Calculated properties

hydroxylated α-Al2O3(0001), with 15.3 bridging OH per nm², Al atom (in C2H6Al; bonded to 2 C, and to 2 O of the surface) of the adsorbed product of the step O-SiMe3* + Al2Me6 → O-Al2Me5* + SiMe4 (earlier: SiMe3(NMe2) binds at O-H and loses NMe2 as HNMe2), coverage 0.73 per nm² by r²SCAN+rVV10 (remark: the product may have lower forms) -> shortest Al–C bond length 1.99 Å, largest bonded Al–C distance 2.02 Å, minimum Al–O bond distance to the substrate 1.77 Å, longest Al–O(surf) bond length 1.87 Å, perpendicular height above the outermost heavy atom of the adsorbate-free substrate 1.4 Å
gaseous triisobutylaluminium (Al(iBu)3), Al atom (bonded to 3 C), isolated molecule by r²SCAN+rVV10 -> shortest Al–C bond length 1.96 Å, largest bonded Al–C distance 1.97 Å